Simulation summary

* amorphous SiO2 with 4.1 OH per nm², band of the bend of OH bonded to Si (mixed with the Si-O stretch of OH bonded to Si; motion of the slab's own bonds; the higher in wavenumber of 2 such; one mode per cell) at the reacting site before the step O-H* + Si2Cl6 → O-Si(SiCl3)Cl2* + HCl (SiCl3 = trichlorosilyl), 1.5 nm² cell: rev-vdW-DF2 (remark: not checked against measurements; one small patch, and a learned potential made the glass; less sure, as it couples to atoms that were held) IIR per cell (E ⊥ surface) 87 km/mol
* pristine Si(001)(2×1), band of the twist of SiH2 bonded to Ge and Si (mixed with the rock of SiH3 bonded to Si; one mode per cell) at the reacting site after the step Si2H6(g) → Si2H5* + H* (at neighbouring atoms of two dimers in one row (bare Si and bare Ge)), 2.4 nm² surface cell: r2SCAN+rVV10 (remark: not checked against measurements; this method's intensities are noisy on Si and Ge, and weak ones by twofold or more; the product may have lower forms) IIR per cell (E ⊥ surface) 3.5 km/mol
* β-Si3N4(0001) with surface densities of 6.0 nm⁻² for NH2 and 6.0 nm⁻² for NH, band of the antisymmetric N-H stretch of hydrogen-bonded NH2 bonded to N (mixed with the N-H stretch of NH bonded to Mo and N; one mode per cell) at the reacting site after the step N-MoF5* + N2H4 → N-MoF4(NHNH2)* + HF (earlier: MoF6 binds at N-H and loses F as HF; one surface proton had also moved), 1.5 nm² surface cell: rev-vdW-DF2 (remark: not checked against measurements; the product may have lower forms) IIR per cell (E ⊥ surface) 0.2 km/mol